Computed values

## monoclinic La3CoBi in No. 6
r2SCAN+rVV10 results
Bi 6s electron count per atom (filled states): 1.6
mean energy of the filled bismuth 6s states measured from the Fermi level: -10.96 eV
Bi 6p electron count per atom (filled states): 3.6
mean energy of the filled bismuth 6p states measured from the Fermi level: -2.57 eV

## cubic Ag3NbTe4 in No. 215
r2SCAN+rVV10 results
ratio of bulk to shear moduli (K/G): 2.08
longitudinal elastic wave velocity (vl): 2.52 km/s
transverse speed of sound: 1.36 km/s
Debye sound velocity vD: 1.52 km/s
Debye temperature (ΘD): 143 K
κL,min: 0.29 W/m-K

## orthorhombic ScV5Ru6 in No. 65
r2SCAN meta-GGA results
DOS at EF: 0.63 per eV per atom

## orthorhombic Ba2AlSb2 in No. 72
r2SCAN+rVV10 results
bulk modulus B0: 34 GPa